First-principles data

Task: estimate the r2SCAN+rVV10 result for the reaction Al(acac)2* + F* → Al vacancy + AlF(acac)2(g) at a top Al atom (originally bonded to 6 F) on 6-fold site of α-AlF3(01-12) (A = 1.92 nm² per surface cell) (remark: not checked against measurements; a state may be metastable).
Answer: energy cost of releasing the etch product from the surface into the gas phase 5.99 eV

Task: estimate the rev-vdW-DF2 result for the reaction Co(Me-amd)2(g) + 7/4 SiH(CH3)3(g) → Co(s) + 7/4 Si(CH3)3(N(C(CH3)(NCH3))(CH3))(g) + 1/4 N2(g) + CH4(g) (Me-amd: N,N'-dimethylacetamidinate) (remark: this method missed its lab check, putting depositions too far uphill).
Answer: electronic contribution to the reaction energy -2.77 eV, Gibbs free energy change at 200 °C for gaseous reactants and products each at 1 bar -2.65 eV, Gibbs free energy change at 300 °C for gaseous reactants and products each at 1 bar -2.64 eV and Gibbs free energy change at 400 °C for gaseous reactants and products each at 1 bar -2.64 eV

Task: estimate the HSE06-D3(BJ)//r2SCAN+rVV10 with a ωB97M-V cluster correction result for the reaction O-H* + AlMe3 → O-AlMe2* + CH4 (first ligand exchange) on 4H-SiC(0001) fully terminated by OH on the top-layer Si atoms, one per atom (lateral cell size 0.98 nm²) (remark: r2SCAN+rVV10 missed its lab check on barriers; a lower path may exist; on the hexagonally stacked one of this polytype's two terraces).
Answer: intrinsic activation energy (adsorbed state to transition state) 0.63 eV, ΔETS (vs. separated reactants) -0.17 eV, ΔE‡_rev (adsorbed products → TS) 2.44 eV and largest energy rise from any state to any later state along the reaction coordinate, including product desorption 0.63 eV

Q: What does DFT (LDA) give for layered hexagonal (held flat) Al0.67Sc0.33N with Zn on 8.33% of the cation sites and Hf on 8.33% of the cation sites (stress-free, one quasi-random Al24Sc16Hf4Zn4N48 cell) (remark: not checked against measurements)?
A: The ΔE relative to wurtzite is 12.1 meV per formula unit.